{"formula": "RbCuCoSe3", "sg": "P21/m, No. 11", "xc": "DFT-r2SCAN", "4p orbital population per Se atom (occupied states)": 4.7, "occupied Se 4p band center relative to the Fermi level [eV]": -3.15}
{"formula": "Tl3AsCl6", "sg": "P21/c, No. 14", "xc": "r2SCAN+rVV10", "3p orbital population per Cl atom (occupied states)": 5.4, "barycentre of the filled part of the Cl 3p band referenced to the valence band edge Ev [eV]": -2.72}